Crystal  Case  Functional  Remark  Result
amorphous In-Ga-Zn oxide (In:Ga:Zn = 1:1:4)  O atom (bonded to 1 In and 3 Zn; to 1 In and 2 Zn without the defect; 2.58 Å from the defect) at interstitial H (charge -1; as H on metal; nearest metals Zn at 1.6 Å, Zn at 1.7 Å, In at 2.9 Å, In at 2.9 Å and Zn at 3.0 Å)  HSE06 on r2SCAN geometries  such values missed their lab check; a learned potential made the glass; usually not the lowest form at this charge  electric quadrupole coupling constant C_Q of the O-17 nucleus 2.67 MHz
amorphous In-Ga-Zn-O (In:Ga:Zn = 3:2:1)  O atom (bonded to 3 In and 1 Ga; 3.10 Å from the defect) at an O vacancy holding one H (charge +1; as H on metal; the missing O was bonded to 4 In; nearest metals In at 2.0 Å, In at 2.2 Å, In at 2.2 Å, In at 2.3 Å and Ga at 3.3 Å)  r²SCAN  such values missed their lab check; a learned potential made the glass; the sign means little, as η is near 1  electric quadrupole coupling constant C_Q of the O-17 nucleus 2.12 MHz; asymmetry parameter η of the electric field gradient tensor 0.94
amorphous In-Ga-Zn oxide (In:Ga:Zn = 2:1:2)  O atom (bonded to 2 In and 1 Zn; 3.95 Å from the defect) at interstitial H (charge -1; as a hydroxyl; nearest metals In at 2.6 Å, In at 2.7 Å, Ga at 2.7 Å, In at 2.8 Å and In at 3.0 Å)  r²SCAN  such values missed their lab check; a learned potential made the glass; it may ionize in a larger cell; metals trap two of the electrons, and in HSE06 such forms are almost never as stable as charge +1; includes a lasting rearrangement of the glass  electric quadrupole coupling constant C_Q of the O-17 nucleus 4.80 MHz; asymmetry parameter η of the electric field gradient tensor 0.68
amorphous In-Zn-O with In:Zn = 1:5  O atom (bonded to 1 In and 3 Zn; 3.06 Å from the defect) at an O vacancy (charge 0; the missing O was bonded to 1 In and 3 Zn; nearest metals Zn at 1.7 Å, Zn at 1.9 Å, Zn at 2.0 Å, In at 2.6 Å and Zn at 3.1 Å)  HSE06 on r2SCAN geometries  such values missed their lab check; a learned potential made the glass; it may ionize in a larger cell  electric quadrupole coupling constant C_Q of the O-17 nucleus 2.02 MHz
amorphous In-Ga-Zn oxide (In:Ga:Zn = 1:4:1)  O atom (bonded to 2 In and 1 Zn; to 2 In, 1 Ga and 1 Zn without the defect; 3.75 Å from the defect) at interstitial H (charge +1; as a hydroxyl; nearest metals Ga at 2.3 Å, In at 2.8 Å, Ga at 3.0 Å, Zn at 3.1 Å and Ga at 3.2 Å)  r²SCAN  such values missed their lab check; a learned potential made the glass; includes a lasting rearrangement of the glass; the sign means little, as η is near 1  electric quadrupole coupling constant C_Q of the O-17 nucleus -2.27 MHz; asymmetry parameter η of the electric field gradient tensor 0.96
amorphous Ga2O3  O atom (bonded to 3 Ga; 3.02 Å from the defect) at interstitial H (charge -1; as H on metal; nearest metals Ga at 1.5 Å, Ga at 2.4 Å, Ga at 3.1 Å, Ga at 3.2 Å and Ga at 3.3 Å)  r²SCAN  such values missed their lab check; a learned potential made the glass; usually not the lowest form at this charge  electric quadrupole coupling constant C_Q of the O-17 nucleus 5.11 MHz; asymmetry parameter η of the electric field gradient tensor 0.19
amorphous In-Ga-O with In:Ga = 3:1  O atom (bonded to 4 In at 2.14 to 2.32 Å), defect-free, quenched sample 8  r2SCAN with semicore states  such values missed their lab check; a learned potential made the glass  electric quadrupole coupling constant C_Q of the O-17 nucleus -1.32 MHz
amorphous In-Zn-O with In:Zn = 2:1  O atom (bonded to 4 In; 3.21 Å from the defect) at an O vacancy with one H 3.8 Å away (charge -1; as H on metal; the missing O was bonded to 3 In and 1 Zn; the metals nearest to the vacant site are Zn at 1.8 Å, In at 1.8 Å, In at 2.2 Å, Zn at 2.9 Å and In at 3.2 Å)  r²SCAN  such values missed their lab check; a learned potential made the glass; it may ionize in a larger cell; metals trap two of the electrons, and in HSE06 such forms are almost never as stable as charge +1  electric quadrupole coupling constant C_Q of the O-17 nucleus -2.21 MHz; asymmetry parameter η of the electric field gradient tensor 0.39
amorphous In-Ga-Zn-O (In:Ga:Zn = 5:1:3)  O atom (bonded to 1 Ga and 2 Zn; 1.67 Å from the defect) at interstitial H (charge -1; as a hydroxyl; nearest metals Zn at 2.3 Å, Zn at 2.4 Å, In at 2.5 Å, Zn at 2.7 Å and Ga at 2.8 Å)  LAK on r2SCAN geometries  such values missed their lab check; a learned potential made the glass; the structure isn't a minimum in HSE06; it may ionize in a larger cell; metals trap two of the electrons, and in HSE06 such forms are almost never as stable as charge +1; includes a lasting rearrangement of the glass  electric quadrupole coupling constant C_Q of the O-17 nucleus 3.42 MHz
amorphous In-Ga oxide (In:Ga = 1:5)  O atom (bonded to 1 In and 2 Ga at 1.84 to 2.36 Å), defect-free, quenched sample 5  r2SCAN with semicore states  such values missed their lab check; a learned potential made the glass  electric quadrupole coupling constant C_Q of the O-17 nucleus 4.05 MHz
amorphous In-Ga-Zn-O (In:Ga:Zn = 2:3:1)  O atom (bonded to 1 In, 1 Ga and 1 Zn; 3.25 Å from the defect) at an O vacancy with one H 2.6 Å away (charge -1; as H on metal; the missing O was bonded to 3 In; the metals nearest to the vacant site are In at 1.5 Å, In at 2.0 Å, In at 2.3 Å, Ga at 3.1 Å and Zn at 3.2 Å)  r²SCAN  such values missed their lab check; a learned potential made the glass; metals trap two of the electrons, and in HSE06 such forms are almost never as stable as charge +1  electric quadrupole coupling constant C_Q of the O-17 nucleus 5.64 MHz; asymmetry parameter η of the electric field gradient tensor 0.54
amorphous In-Ga-Zn-O (In:Ga:Zn = 4:1:1)  O atom (bonded to 2 In and 1 Ga; 3.12 Å from the defect) at interstitial H (charge -1; as a hydroxyl; nearest metals Zn at 2.4 Å, In at 2.7 Å, In at 3.1 Å, Ga at 3.1 Å and Ga at 3.2 Å)  r²SCAN  such values missed their lab check; a learned potential made the glass; it may ionize in a larger cell; metals trap two of the electrons, and in HSE06 such forms are almost never as stable as charge +1; includes a lasting rearrangement of the glass  electric quadrupole coupling constant C_Q of the O-17 nucleus 6.03 MHz; asymmetry parameter η of the electric field gradient tensor 0.29
InGaZnO4 (amorphous)  O atom (bonded to 1 In, 1 Ga and 2 Zn; 3.38 Å from the defect) at an O vacancy with one H 2.4 Å away (charge -1; as H on metal; the missing O was bonded to 3 In and 1 Ga; the metals nearest to the vacant site are Ga at 1.4 Å, In at 1.9 Å, In at 2.1 Å, In at 2.5 Å and Ga at 3.4 Å)  HSE06 on r2SCAN geometries  such values missed their lab check; a learned potential made the glass; it may ionize in a larger cell; metals trap two of the electrons, and in HSE06 such forms are almost never as stable as charge +1  electric quadrupole coupling constant C_Q of the O-17 nucleus 2.90 MHz
amorphous Ga-Zn-O with Ga:Zn = 5:1  O atom (bonded to 2 Ga and 1 Zn; 3.53 Å from the defect) at an O vacancy (charge 0; the missing O was bonded to 3 Ga; nearest metals Ga at 1.2 Å, Ga at 1.7 Å, Ga at 2.6 Å, Ga at 3.1 Å and Ga at 3.1 Å)  HSE06 on r2SCAN geometries  such values missed their lab check; a learned potential made the glass; includes a lasting rearrangement of the glass  electric quadrupole coupling constant C_Q of the O-17 nucleus 5.53 MHz
amorphous In-Ga-Zn-O (In:Ga:Zn = 2:1:3)  O atom (bonded to 1 In and 3 Zn at 1.95 to 2.11 Å), defect-free, quenched sample 6  LAK on r2SCAN geometries  such values missed their lab check; a learned potential made the glass; the sign means little, as η is near 1  electric quadrupole coupling constant C_Q of the O-17 nucleus -2.15 MHz
amorphous In-Zn-O with In:Zn = 1:2  O atom (bonded to 4 Zn; 3.60 Å from the defect) at interstitial H (charge -1; as a hydroxyl; nearest metals In at 2.4 Å, Zn at 2.5 Å, Zn at 2.5 Å, In at 2.6 Å and Zn at 3.4 Å)  HSE06 on r2SCAN geometries  such values missed their lab check; a learned potential made the glass; it may ionize in a larger cell; metals trap two of the electrons, and in HSE06 such forms are almost never as stable as charge +1  electric quadrupole coupling constant C_Q of the O-17 nucleus 2.77 MHz
amorphous In-Zn-O with In:Zn = 1:3  O atom (bonded to 2 In and 1 Zn; 2.91 Å from the defect) at an O vacancy with one H 3.2 Å away (charge -1; as H on metal; the missing O was bonded to 4 Zn; the metals nearest to the vacant site are Zn at 1.5 Å, Zn at 1.6 Å, Zn at 2.0 Å, Zn at 2.7 Å and Zn at 3.2 Å)  r²SCAN  such values missed their lab check; a learned potential made the glass; it may ionize in a larger cell; metals trap two of the electrons, and in HSE06 such forms are almost never as stable as charge +1  electric quadrupole coupling constant C_Q of the O-17 nucleus 5.51 MHz; asymmetry parameter η of the electric field gradient tensor 0.05
amorphous In-Ga-Zn-O (In:Ga:Zn = 3:1:2)  O atom (bonded to 1 In, 1 Ga and 2 Zn; 2.65 Å from the defect) at an O vacancy (charge +2; the missing O was bonded to 3 In; nearest metals In at 2.5 Å, In at 2.6 Å, In at 3.0 Å, Zn at 3.2 Å and Zn at 3.4 Å)  r²SCAN  such values missed their lab check; a learned potential made the glass; the sign means little, as η is near 1  electric quadrupole coupling constant C_Q of the O-17 nucleus -3.87 MHz; asymmetry parameter η of the electric field gradient tensor 0.92
amorphous Ga-Zn oxide (Ga:Zn = 2:1)  O atom (bonded to 2 Ga and 1 Zn; 3.48 Å from the defect) at an O vacancy (charge 0; the missing O was bonded to 2 Ga and 2 Zn; nearest metals Zn at 1.6 Å, Zn at 1.6 Å, Ga at 1.9 Å, Ga at 2.5 Å and Ga at 3.5 Å)  r²SCAN  such values missed their lab check; a learned potential made the glass  electric quadrupole coupling constant C_Q of the O-17 nucleus 5.13 MHz; asymmetry parameter η of the electric field gradient tensor 0.13
amorphous In-Ga-Zn-O (In:Ga:Zn = 1:2:1)  O atom (bonded to 2 In and 2 Zn; 3.44 Å from the defect) at interstitial H (charge -1; as H on metal; nearest metals In at 1.7 Å, Ga at 2.5 Å, Ga at 3.1 Å, Ga at 3.1 Å and In at 3.2 Å)  HSE06 on r2SCAN geometries  such values missed their lab check; a learned potential made the glass; usually not the lowest form at this charge  electric quadrupole coupling constant C_Q of the O-17 nucleus 1.79 MHz
amorphous In2O3  O atom (bonded to 3 In at 2.07 to 2.22 Å), defect-free, quenched sample 7  LAK on r2SCAN geometries  such values missed their lab check; a learned potential made the glass  electric quadrupole coupling constant C_Q of the O-17 nucleus 4.97 MHz
amorphous In-Zn-O with In:Zn = 5:1  O atom (bonded to 3 In and 1 Zn at 1.98 to 2.32 Å), defect-free, quenched sample 5  LAK on r2SCAN geometries  such values missed their lab check; a learned potential made the glass  electric quadrupole coupling constant C_Q of the O-17 nucleus 1.71 MHz
amorphous In-Ga-Zn-O (In:Ga:Zn = 1:3:6)  O atom (bonded to 2 Ga and 2 Zn; 3.11 Å from the defect) at an O vacancy (charge 0; the missing O was bonded to 4 Zn; nearest metals Zn at 1.6 Å, Zn at 1.8 Å, Zn at 1.9 Å, Zn at 2.6 Å and Ga at 3.5 Å)  r²SCAN  such values missed their lab check; a learned potential made the glass  electric quadrupole coupling constant C_Q of the O-17 nucleus 3.58 MHz; asymmetry parameter η of the electric field gradient tensor 0.83
amorphous Ga-Zn-O with Ga:Zn = 1:1  O atom (bonded to 2 Ga and 1 Zn at 1.84 to 1.96 Å), defect-free, quenched sample 6  r2SCAN with semicore states  such values missed their lab check; a learned potential made the glass  electric quadrupole coupling constant C_Q of the O-17 nucleus 4.62 MHz
amorphous Ga-Zn-O with Ga:Zn = 1:2  O atom (bonded to 1 Ga and 2 Zn at 1.80 to 1.97 Å), defect-free, quenched sample 6  r2SCAN with semicore states  such values missed their lab check; a learned potential made the glass  electric quadrupole coupling constant C_Q of the O-17 nucleus 4.84 MHz
amorphous In-Ga-O with In:Ga = 2:1  O atom (bonded to 3 In; 3.75 Å from the defect) at interstitial H (charge -1; as a hydroxyl; nearest metals Ga at 2.4 Å, In at 2.5 Å, In at 2.7 Å, In at 2.9 Å and In at 3.0 Å)  LAK on r2SCAN geometries  such values missed their lab check; a learned potential made the glass; the structure isn't a minimum in HSE06; it may ionize in a larger cell; metals trap two of the electrons, and in HSE06 such forms are almost never as stable as charge +1  electric quadrupole coupling constant C_Q of the O-17 nucleus 5.28 MHz
amorphous In-Ga-Zn-O (In:Ga:Zn = 5:1:6)  O atom (bonded to 2 In, 1 Ga and 1 Zn; to 1 In, 1 Ga and 1 Zn without the defect; 3.23 Å from the defect) at interstitial H (charge +1; as a hydroxyl; nearest metals In at 2.6 Å, In at 2.7 Å, In at 2.7 Å, Zn at 2.9 Å and Ga at 2.9 Å)  r²SCAN  such values missed their lab check; a learned potential made the glass; includes a lasting rearrangement of the glass  electric quadrupole coupling constant C_Q of the O-17 nucleus -1.76 MHz; asymmetry parameter η of the electric field gradient tensor 0.72
amorphous In-Ga-Zn-O (In:Ga:Zn = 2:2:1)  O atom (bonded to 1 In, 1 Ga and 1 Zn; 2.93 Å from the defect) at interstitial H (charge +1; as a hydroxyl; nearest metals In at 2.7 Å, Zn at 2.9 Å, In at 3.0 Å, Zn at 3.0 Å and In at 3.0 Å)  r²SCAN  such values missed their lab check; a learned potential made the glass; includes a lasting rearrangement of the glass  electric quadrupole coupling constant C_Q of the O-17 nucleus 5.23 MHz; asymmetry parameter η of the electric field gradient tensor 0.54